Simulation summary

According to r2SCAN, Cr2O3 (R-3c) has a site magnetic moment (max.) of 2.35 Bohr magnetons, a magnetization of 0.00 T and an energetic preference for ferromagnetism over the lowest-lying alternative ordering of -73 meV per magnetic atom. Measurements on it find an ordered moment of 2.8 μB (for Cr, 4.2 K).
According to r2SCAN, Mn$_7$Co$_6$Al$_7$ (P4/mmm, #123) (remark: the magnetic order is undecided) has a site magnetic moment (max.) of 3.79 Bohr magnetons, a magnetization of 0.13 T and a spin polarization ratio at the Fermi energy (absolute value) of 15 %.